DFT results

Formula & Case & Theory & Mean travel of the anions relative to the cations [Å] & Effective charge of an anion over its travel [e] \\
\hline
yttrium-doped HfO$_2$ in the polar Pca2_1 phase, Y on 12.5% of cation sites with compensating V_O on 3.12% of O sites & (111) film, 0% biaxial strain, Hf$_{28}$Y$_4$O$_{62}$ SQS cell, homogeneous polarization switching via Pbcm with O crossing the cation planes & r2SCAN+rVV10 & 0.762 & -2.02 \\
scandium-doped HfO$_2$ in the polar Pca2_1 phase, Sc on 6.25% of cation sites with compensating V_O on 1.56% of O sites & (001) film, 0% biaxial strain, Hf$_{30}$Sc$_2$O$_{63}$ SQS cell, homogeneous polarization switching via Pbcm with O crossing the cation planes & r2SCAN+rVV10 & 0.699 & -2.03 \\